First-principles data

* Ba2SnS4 (Ama2), (010) surface plane, terminated by a half layer of Ba over S: r2SCAN+rVV10 outer atoms move out from slab middle (Ba) -0.48 Å
* L12 TiPt3 (Pm-3m), (100) surface, ending in half a plane of Pt over TiPt: r2SCAN outer atoms move out from slab middle (Pt) -0.30 Å
* Sr5CaO6 (C2/m), (10-1) surface plane, terminated by Sr5CaO6 over Sr5CaO6: r2SCAN outer atoms move out from slab middle (O) -0.08 Å, outer atoms move out from slab middle (Ca) -0.15 Å, outer atoms move out from slab middle (Sr) 0.00 Å
* CuRuF6 (P-1), (10-1) surface, ending in half a plane of F over 2 F and CuRu: r2SCAN outer atoms move out from slab middle (F) 0.09 Å
* PuOsB4 (Cmmm), (010) surface plane, terminated by Pu over 2 B: r2SCAN outer atoms move out from slab middle (Pu) 0.04 Å
* C5H6N3NaO7 (P21/m), (011) surface, ending in half a plane of H over O, half a plane of H and Na: r2SCAN+rVV10 outer atoms move out from slab middle (H) -0.06 Å
* ScSnO2 (R-3m), (0001) surface plane, terminated by a half layer of Sn over O: r2SCAN outer atoms move out from slab middle (Sn) -0.51 Å
* ZrPtAl (P-62m), (10-10) surface plane, terminated by Zr over Pt: r2SCAN outer atoms move out from slab middle (Zr) -0.23 Å
* GdZnTl (P6_3/mmc), (10-12) surface plane, terminated by ZnTl over 2 Gd: r2SCAN outer atoms move out from slab middle (Tl) -0.06 Å, outer atoms move out from slab middle (Zn) -0.34 Å
* ordered Sn0.5Ge0.5Te (Pnma), (100) surface plane, terminated by a half layer of Te over Ge, Sn, a half layer of Te, 2 Te, Sn, Ge, Ge, Sn, 2 Te and 2 Te: r2SCAN+rVV10 outer atoms move out from slab middle (Te) -0.10 Å
* Ba2MnB6O12 (R-3), (0001) surface, ending in Ba over B3O6: r2SCAN+U outer atoms move out from slab middle (Ba) -0.52 Å
* scheelite-type SrZnF4, (101) surface plane, terminated by F over Zn: r2SCAN outer atoms move out from slab middle (F) -0.16 Å
* Sc3GeS2 (Immm), (001) surface, ending in ScS over ScGe: r2SCAN outer atoms move out from slab middle (S) 0.04 Å, outer atoms move out from slab middle (Sc) -0.19 Å
* Nb5Si3 (pentaniobium trisilicide) (I4/mcm), (100) surface plane, terminated by Nb over Si: r2SCAN outer atoms move out from slab middle (Nb) -0.16 Å
* zinc-blende AlP (F-43m), (100) surface, ending in half a plane of Al over P: r2SCAN outer atoms move out from slab middle (Al) -1.24 Å
* L21 Au2HfIn, (111) surface plane, terminated by a half layer of In over Au: r2SCAN outer atoms move out from slab middle (In) -0.28 Å
* ScNi2Ga (Fm-3m), (110) surface plane, terminated by ScNi2Ga over ScNi2Ga: r2SCAN outer atoms move out from slab middle (Sc) 0.15 Å, outer atoms move out from slab middle (Ni) -0.16 Å, outer atoms move out from slab middle (Ga) -0.02 Å
* MoZn6 (Fm-3m), (110) surface plane, terminated by a half layer of Zn over MoZn2: r2SCAN outer atoms move out from slab middle (Zn) -0.14 Å
* Bi2GaO5 (C2/c), (001) surface plane, terminated by Bi over O: r2SCAN outer atoms move out from slab middle (Bi) -0.46 Å
* Sc2Al (P63/mmc), (10-10) surface, ending in ScAl over 2 Sc: r2SCAN outer atoms move out from slab middle (Sc) 0.04 Å, outer atoms move out from slab middle (Al) -0.11 Å
* Ba2PdGa10 (I4/mmm), (101) surface, ending in Ga over Ga, Ga, Ga and Ba: r2SCAN outer atoms move out from slab middle (Ga) -0.15 Å
* BaMoO4 (barium molybdate) (C2/m), (010) surface plane, terminated by a half layer of O over Ba, Mo (out of MoO2), 2 O (out of MoO2), a half layer of O and Ba2Mo2O4: r2SCAN outer atoms move out from slab middle (O) -0.05 Å
* PbNiF6 (R-3), (10-11) surface, ending in half a plane of Ni over F: r2SCAN+U outer atoms move out from slab middle (Ni) -1.94 Å
* AlB2-type scandium diboride (P6/mmm), (0001) surface plane, terminated by a half layer of Sc over 2 B: r2SCAN outer atoms move out from slab middle (Sc) -0.17 Å
* Al6C3N2 (R-3m), (0001) surface plane, terminated by Al over C: r2SCAN outer atoms move out from slab middle (Al) -0.07 Å
* beta-silver gallium oxide, (100) surface plane, terminated by O over Ga, AgO and AgGaO: r2SCAN outer atoms move out from slab middle (O) 0.06 Å
* C15 GdFe2, (110) surface plane, terminated by a half layer of Fe over GdFe: r2SCAN outer atoms move out from slab middle (Fe) -0.24 Å
* Hf2Ti2C3 (C2/m), (100) surface plane, terminated by a half layer of C over Hf: r2SCAN outer atoms move out from slab middle (C) -0.24 Å
* Ba4CaB3N6 (Im-3m), (100) surface plane, terminated by a half layer of Ba over N: r2SCAN outer atoms move out from slab middle (Ba) -0.09 Å
* Nb3As (P42/n), (001) surface, ending in Nb (out of NbAs) over As (out of NbAs) and 2 Nb: r2SCAN outer atoms move out from slab middle (Nb) -0.37 Å
* LuBiO3 (Pnma), (010) surface, ending in half a plane of BiO over O: r2SCAN outer atoms move out from slab middle (Bi) 0.14 Å, outer atoms move out from slab middle (O) -0.27 Å
* Ca3PtSi3 (C2/m), (010) surface plane, terminated by Ca3PtSi3 over Ca3PtSi3: r2SCAN outer atoms move out from slab middle (Ca) 0.08 Å, outer atoms move out from slab middle (Pt) -0.32 Å